Computed values

compound & case & method & result \\
\hline
[Ga(NO$_3$)(OH)(H$_2$O)$_4$]+ in aqueous media & octahedral, singlet, ligand bound by 1 O; ligand, in any protonation state: nitrate & ωB97M-V/SMD//B3LYP-D4 with no outer waters & intrinsic atomic orbital charge on Ga 1.35 e; intrinsic atomic orbital charge on the NO3 ligand -0.66 e; mean intrinsic atomic orbital charge per water ligand 0.22 e; intrinsic atomic orbital charge on the hydroxide ligand -0.55 e; intrinsic atomic orbital charge on the most positive H 0.450 e \\
[Ga(C$_3$H$_2$O$_4$)$_2$(H$_2$O)$_2$]- (solvent: water) & octahedral, singlet, ligand bound by 4 carboxyl O; ligand, in any protonation state: malonate & ωB97M-V/SMD//B3LYP-D4 with no outer waters & intrinsic atomic orbital charge on Ga 1.28 e; mean intrinsic atomic orbital charge per malonate ligand -1.35 e; mean intrinsic atomic orbital charge per water ligand 0.21 e; intrinsic atomic orbital charge on the most positive H 0.442 e \\
aqueous [Ga(C2H6O7P2)(H2O)4]⁺ & octahedral, singlet, ligand bound by 2 phosphoryl O, protonated at alcohol O and phosphoryl O ×2; ligand, in any protonation state: 1-hydroxyethane-1,1-diphosphonate & ωB97M-V/SMD//B3LYP-D4 with no outer waters & intrinsic atomic orbital charge on Ga 1.34 e; intrinsic atomic orbital charge on the 1-hydroxyethane-1,1-diphosphonate ligand -1.15 e; mean intrinsic atomic orbital charge per water ligand 0.20 e; intrinsic atomic orbital charge on the most positive H 0.453 e \\
[Ga(NH$_3$)$_3$(H$_2$O)$_3$]³⁺ in aqueous solution & octahedral, S = 0 & ωB97M-V/SMD//B3LYP-D4 with no outer waters & intrinsic atomic orbital charge on Ga 1.35 e; mean intrinsic atomic orbital charge per ammonia ligand 0.32 e; mean intrinsic atomic orbital charge per water ligand 0.23 e; intrinsic atomic orbital charge on the most positive H 0.449 e \\
[Ga(C$_6$H$_4$O$_2$)$_2$(H$_2$O)]- (solvent: water) & trigonal bipyramidal, singlet, ligand bound by 4 phenolic O; ligand, in any protonation state: catecholate & ωB97M-V/SMD//B3LYP-D4 with no outer waters & intrinsic atomic orbital charge on Ga 1.32 e; mean intrinsic atomic orbital charge per catecholate ligand -1.27 e; intrinsic atomic orbital charge on the water ligand 0.22 e; intrinsic atomic orbital charge on the most positive H 0.447 e \\
aqueous [Ga(C$_3$H$_7$NO$_2$)(OH)(H$_2$O)$_4$]²⁺ ion & octahedral, singlet, ligand bound by 1 carboxyl O, protonated at amine N; ligand, in any protonation state: β-alaninate & ωB97M-V/SMD//B3LYP-D4 with no outer waters & intrinsic atomic orbital charge on Ga 1.34 e; intrinsic atomic orbital charge on the β-alaninate ligand 0.33 e; mean intrinsic atomic orbital charge per water ligand 0.21 e; intrinsic atomic orbital charge on the hydroxide ligand -0.50 e; intrinsic atomic orbital charge on the most positive H 0.448 e \\
[Ga(H$_3$SiO$_4$)$_2$(H$_2$O)$_4$]+ in aqueous media & octahedral, singlet, ligand bound by 2 O, protonated at O ×6; ligand, in any protonation state: silicate & ωB97M-V/SMD//B3LYP-D4 with no outer waters & intrinsic atomic orbital charge on Ga 1.32 e; mean intrinsic atomic orbital charge per H3SiO4 ligand -0.50 e; mean intrinsic atomic orbital charge per water ligand 0.17 e; intrinsic atomic orbital charge on the most positive H 0.439 e \\
aqueous [Ga(C2H7NO)(H2O)4]³⁺ & octahedral, singlet, ligand bound by 1 alcohol OH and 1 amine N, protonated at coordinated alcohol O; ligand, in any protonation state: ethanolamine & ωB97M-V/SMD//B3LYP-D4 with no outer waters & intrinsic atomic orbital charge on Ga 1.38 e; intrinsic atomic orbital charge on the ethanolamine ligand 0.60 e; mean intrinsic atomic orbital charge per water ligand 0.25 e; intrinsic atomic orbital charge on the most positive H 0.459 e \\
aqueous [Ga(C2H3N3)(H2O)5]³⁺ & octahedral, singlet, ligand bound by 1 ring N, protonated at ring N; ligand, in any protonation state: 1,2,3-triazole & ωB97M-V/SMD//B3LYP-D4 with no outer waters & intrinsic atomic orbital charge on Ga 1.39 e; intrinsic atomic orbital charge on the 1,2,3-triazole ligand 0.36 e; mean intrinsic atomic orbital charge per water ligand 0.25 e; intrinsic atomic orbital charge on the most positive H 0.459 e \\
aqueous [Ga(C6H5O2)(H2O)4]²⁺ & octahedral, singlet, ligand bound by 1 phenolic O and 1 phenolic OH, protonated at coordinated phenolic O; ligand, in any protonation state: catecholate & ωB97M-V/SMD//B3LYP-D4 with no outer waters & intrinsic atomic orbital charge on Ga 1.39 e; intrinsic atomic orbital charge on the catecholate ligand -0.38 e; mean intrinsic atomic orbital charge per water ligand 0.25 e; intrinsic atomic orbital charge on the most positive H 0.458 e \\
aqueous [Ga(C4H4O5)(H2O)3]⁺ & octahedral, singlet, ligand bound by 1 alcohol OH and 2 carboxyl O, protonated at coordinated alcohol O; ligand, in any protonation state: L-malate & ωB97M-V/SMD//B3LYP-D4 with no outer waters & intrinsic atomic orbital charge on Ga 1.36 e; intrinsic atomic orbital charge on the L-malate ligand -1.10 e; mean intrinsic atomic orbital charge per water ligand 0.25 e; intrinsic atomic orbital charge on the most positive H 0.456 e \\
aqueous [Ga(C4H5NO2)(OH)(H2O)4]²⁺ & octahedral, singlet, ligand bound by 1 carbonyl O, protonated at amide N; ligand, in any protonation state: succinimidate & ωB97M-V/SMD//B3LYP-D4 with no outer waters & intrinsic atomic orbital charge on Ga 1.36 e; intrinsic atomic orbital charge on the succinimidate ligand 0.20 e; intrinsic atomic orbital charge on the hydroxide ligand -0.51 e; mean intrinsic atomic orbital charge per water ligand 0.23 e; intrinsic atomic orbital charge on the most positive H 0.452 e \\